Calculated properties

monoclinic Ga2O3, complex of Ca incorporated on the Ga sublattice and Si incorporated on the Ga sublattice (CaGa–SiGa), charge +1, spin 1/2, on the Ga site with 4 O at a mean 1.84 Å and the Ga site with 6 O at a mean 2.00 Å, about C1 symmetry, nucleus: O with 3 Ga at 1.86 to 1.97 Å, 2.71 Å from the atom with the most spin by HSE06 => local p-channel spin population (PAW-sphere projection) 0.044 electrons